We ran PBEsol on Cl substituting for S (site 4 of 7) in In8SeS7 (Pm) (1 in 14) (remark: doubtful: it relaxed to a cell whose proportions differ from the given one's by over 8%) and found that its substitution energy is 0.05 eV.
When La substituting for Ca in As4CaHfY2 (P2/m) (site fraction 1/4) is calculated with mBEEF (remark: doubtful: it includes the strain energy of another functional's geometry), the substitution energy is -0.85 eV.
When Mo substituting for Nb (site 3 of 6) in Nb14PtW (Cmmm) (site fraction 1/28) is calculated with HSE06, the substitution energy is -0.20 eV.
When Pt substituting for Pd in MnFe2Pd2Ni7 (P-4m2) (1 in 8) is calculated with r²SCAN, the substitution energy is -0.57 eV.